DFT results

Ti2Pt2SiGe (P-4m2), -3.6% uniaxial strain along [100]
functional: r²SCAN
remark: without LO-TO splitting
ω$_{max}$(Γ): 344 cm⁻¹

SnO2 (P6222)
functional: GGA-PBEsol
minimum optical phonon frequency ω$_{min}$ at the Γ point (imaginary modes negative): -94.60 cm⁻¹
ε$_{∞}$ (isotropic average): 3.056
measured: SnO2 (P42/mnm): electronic permittivity 4.1 (approximate value)

ilmenite cadmium metatitanate
functional: RPBE
remark: doubtful
average electron effective mass: 2.20 mₑ

ZnPtAgGa (F-43m)
functional: GGA-PBEsol
electronic DOS in a window of about ±0.2 eV centered on the Fermi energy: 0.322 states/eV per atom
mean magnitude of the group velocity on the Fermi surface: 10.17 10⁵ m/s

PdCoOSe (R3m), uniaxial strain ∥ [0001]: -0.75%
functional: GGA-PBEsol
electronic DOS in a window of about ±0.2 eV centered on the Fermi energy: 0.677 states/eV per atom
mean magnitude of the group velocity on the Fermi surface: 2.065 10⁵ m/s
energy difference ΔE with respect to the unstrained lattice: 0.570 meV atom⁻¹
axial stress under uniaxial loading (tensile positive): -2.182 GPa

PdTiSi$_{2}$ (Pmn2$_{1}$)
functional: MACE-MPA-0 (machine-learned potential)
average volume per atom: 15.4 A^3/atom

TaTiN$_{2}$ (P-6)
functional: LDA (VWN)
theoretical band gap: 0.00 eV

FeB-type titanium monosilicide, uniaxial strain ∥ [010]: -0.8%
functional: PET-OMat-S (machine-learned potential)
average volume per atom: 14.9 A^3/atom

Pt$_{2}$Ni$_{3}$Cu$_{5}$ (C2/m), +3% strain along [100], no Poisson relaxation
functional: GGA-PBE
mean NN distance: 2.574 Å
shortest Ni–neighbor distance in the first coordination shell: 2.570 Å
distance from nickel to the furthest atom in its first coordination sphere: 2.672 Å

rock-salt argentous fluoride, uniaxial strain ∥ [001]: +2.4%
functional: optB88-vdW
remark: doubtful; without LO-TO splitting
ω$_{max}$(Γ): 181 cm⁻¹
measured: unstrained AgF (Fm-3m): zone-centre TO phonon 176 cm⁻¹ (low temperature)

WReS3Se (P3m1)
functional: vdW-DF
enthalpy of formation: -0.54 eV per atom

NiO (R-3m)
functional: GGA-PBE
maximum site-projected spin moment: 1.397 μB
measured: ordered moment 2 μB (rhombohedral, for Ni, neutron diffraction)